Calculated properties

formula & space group & system & theory & remark & highest phonon wavenumber at q = 0 (without LO–TO splitting) [cm⁻¹] \\
\hline
hexagonal Te$_2$Se & P6$_3$mc, no. 186 & P = 1.5 GPa & CHGNet 0.3.0+D3(BJ) (machine-learned potential) & without LO-TO splitting & 164 \\
tetragonal ScRuCo$_2$C & P4/mmm, no. 123 & under biaxial strain of +1% in the (001) plane & HSE06 & doubtful; without LO-TO splitting & 584 \\
rhombohedral Cd$_4$SSe$_2$Te & R3m, no. 160 & - & Stillinger-Weber (force field) & without LO-TO splitting & 352 \\
rhombohedral CuNbO$_3$ & R$\bar{3}$, no. 148 & - & PBEsol & without LO-TO splitting & 667 \\
hexagonal Ni$_2$SnSb & P$\bar{6}$m2, no. 187 & - & MACE-MPA-0 (machine-learned potential) & without LO-TO splitting & 241 \\
cubic NiAlGe & F$\bar{4}$3m, no. 216 & P = 4 GPa & PET-OMAD-S (machine-learned potential) & without LO-TO splitting & 312 \\
tetragonal Cs$_2$ZnH$_4$ & I4/mmm, no. 139 & - & r2SCAN & without LO-TO splitting & 1275 \\
cubic AgAl$_7$ & Fm$\bar{3}$m, no. 225 & - & EAM (force field) & without LO-TO splitting & 300 \\
orthorhombic lanthanum scandium oxide & - & ε_[010] = +2.4%, uniaxial & PBEsol & without LO-TO splitting & 655 \\
α-VIr & Cmmm, no. 65 & - & MACE-MPA-0 (machine-learned potential) & without LO-TO splitting & 268 \\
orthorhombic TiIrRhCu & Pmmm, no. 47 & - & PET-OMAD-S (machine-learned potential) & without LO-TO splitting & 233 \\
tetragonal Nb$_3$CoMo$_4$ & P4/mmm, no. 123 & - & MACE-MPA-0 (machine-learned potential) & without LO-TO splitting & 242 \\